Simulation summary

According to RPBE on rescaled r²SCAN geometries, N at a vacancy trap on the Al sublattice of cubic AlIr (space group Pm-3m) (N adjacent to 3 Al and 2 Ir) (remark: not checked against measurements; the real crystal is probably full of vacancies, unlike this ideal one) has a vacancy trapping energy of interstitial nitrogen neglecting zero-point energy (positive when trapping is favorable) of 0.10 eV and a trapping energy of interstitial nitrogen at the vacancy (positive if trapping is favourable, including r2SCAN zero-point energy) of 0.10 eV.